First-principles data

| Crystal | Symmetry | Theory | Result |
|---|---|---|---|
| Sr2Rh2O7 | Fd-3m, cubic | r2SCAN meta-GGA | site-resolved magnetic moment (Rh) 0.82 μ_B |
| Ni3Ga2 | R-3m, rhombohedral | r2SCAN meta-GGA | calculated E_g 0.00 eV |
| NaBiGe2Cl8 | P-1, triclinic | r2SCAN+rVV10 | shortest Ge–Cl bond length 2.31 Å; shortest Bi–Cl bond length 2.71 Å; shortest Na–Cl bond length 2.75 Å |
| In4SnS7 | Pmn21, orthorhombic | r2SCAN+rVV10 | calculated direct band gap with SOC 2.33 eV |